Computed values

non-crystalline In-Ga oxide of metal composition In:Ga = 2:1, O atom (bonded to 4 In; 2.66 Å from the defect) at interstitial H (charge -1; as a hydroxyl; nearest metals In at 2.5 Å, In at 2.7 Å, In at 2.7 Å, In at 2.7 Å and In at 2.8 Å) by r²SCAN (remark: not checked against measurements; a learned potential made the glass; metals trap two of the electrons, and in HSE06 such forms are almost never as stable as charge +1; includes a lasting rearrangement of the glass; without the cell's charged background, about 0.2 eV higher per unit of positive charge; with the core hole its sign may differ) => initial-state O 1s binding-energy shift (relative to its element's mean in the defect-free film) 0.32 eV, initial-state O 1s binding-energy shift (relative to the same atom without the defect) 0.10 eV
hexagonal cobalt (P63/mmc), mode I cleavage on (11-20), cleaved between atomic layers spaced 1.23 Å apart by PBEsol => rigid separation energy (at a rigid opening of 0.15 Å) 0.170 J/m², rigid separation energy (at a rigid opening of 0.3 Å) 0.574 J/m², rigid separation energy (at a rigid opening of 0.45 Å) 1.097 J/m², rigid separation energy (at a rigid opening of 0.56 Å) 1.509 J/m², rigid separation energy (at a rigid opening of 0.6 Å) 1.659 J/m², rigid separation energy (at a rigid opening of 0.8 Å) 2.387 J/m²